Calculated properties

[B3LYP] monoclinic Ta₃N₃SeS₂ (space group C2/m): mean atomic volume = 24.2 Å³/atom